Calculated properties

In₂PAs in R3m, no. 160, (112̄0) facet, d_slab = 6.4 Å / HSE06 / calculated bandgap energy: 1.2 eV
chalcopyrite MgSiAs2 in I-42d, neutral Si-on-Mg antisite, 32-atom cell, from the pure elements / PBEsol / E_f: 2.5 eV
Ge₃Si in P6̄m2, no. 187, Ga dopant on a Si site, 1 of 8 replaced / r²SCAN / lattice constant a: 3.958 Å / lattice parameter c: 13.03 Å / mean distance between the dopant and its 4 nearest neighbours: 2.420 Å / volumetric strain based on volume per atom: 0.429 %
rock-salt ScN in Fm-3m, (110) surface, 6.3 Å film / PBEsol / average nearest-neighbour interatomic distance: 2.067 Å / slab thickness between the outermost nuclei: 4.482 Å / shortest nearest-neighbor distance: 2.065 Å
Pb₆S₃SeTe₂ in P2/m, no. 10, (110) facet, d_slab = 11.5 Å / PBE0@PBE / valence band maximum below the vacuum level: 5.4 eV
WMoO6 in P21/m, N substituting for O (site 6 of 6), 8.33% N / optB88-vdW / net spin magnetization integrated over the cell: 1 μ_B / highest spin magnetic moment among all atomic sites: 0.794 μ_B
Ti₃IrSi₄ in Pm, no. 6 / r²SCAN / N(E) within ~0.4 eV of EF: 0.515 states/eV per atom
In₄Al₂N₄AsP in Cm, no. 8 / r²SCAN / average nearest-neighbor distance around P (CN = 4): 2.393 Å / average nearest-neighbor distance around As (CN = 4): 2.416 Å
TiMoN₂ in P6̄m2, no. 187, Nb dopant on a Ti site, 11.1% Nb doping / r²SCAN / lattice constant a: 2.866 Å / lattice parameter c: 5.587 Å / mean distance between the dopant and its 6 nearest neighbours: 2.201 Å / volumetric strain based on volume per atom: 0.613 %
Al, (001) film, about 10 Å thick, with Ag for the outermost Al / PBEsol+SOC / E_vac − EF: 4.4 eV
HfSeTe in P3m1, no. 156, freestanding sheet, number of layers: 2 / MS2 / E_vac − EF: 5.0 eV
B1 lanthanum arsenide, (110) facet, d_slab = 15.3 Å / PBE / E_surf: 1.1 J/m2
Al3GaTe3Se in Immm / optB86b-vdW / N(E) within ~0.4 eV of EF: 0.374 states/eV per atom
PtTe2 in C2/m / r2SCAN+rVV10 / N(E) within ~0.4 eV of EF: 0.354 states/eV per atom
RhTaO₄ in I4₁md, no. 109, (110) facet, d_slab = 4.7 Å / r²SCAN / valence band maximum below the vacuum level: 7.5 eV
Hf₂TiCN₂ in P3m1, no. 156 / PBE / lattice constant a: 3.190 Å / lattice parameter c: 7.722 Å
PtCuAl₃ in P3m1, no. 156, neutral N interstitial, 30 atoms/cell / PBEsol / N(E) within ~0.4 eV of EF: 0.207 states/eV per atom
barium disulfide in C2/c, no. 15, (010) facet, d_slab = 9.6 Å / PBE / valence band maximum below the vacuum level: 4.4 eV
HZO in P4̄m2, no. 115, Bi dopant on a Zr site, 1 of 4 replaced / r²SCAN / net spin magnetization integrated over the cell: 1 μ_B / highest spin magnetic moment among all atomic sites: 0.162 μ_B
BeGa2Ti3 in P-3m1 / PBEsol / N(E) within ~0.4 eV of EF: 0.923 states/eV per atom
Ga₆Sb₄AsP in Cm, no. 8 / PBEsol / volume per atom: 26 A^3/atom
CrTe in Fm-3m, (001) surface, 8.6 Å film / r2SCAN+rVV10 / E_vac − EF: 4.0 eV
FeB-type YNi, (010) facet, d_slab = 6.1 Å / PBEsol / average nearest-neighbour interatomic distance: 2.579 Å / slab thickness between the outermost nuclei: 3.958 Å / shortest nearest-neighbor distance: 2.400 Å
c-boron phosphide, (110) facet, d_slab = 4.8 Å / SCAN / E_vac − EF: 6.0 eV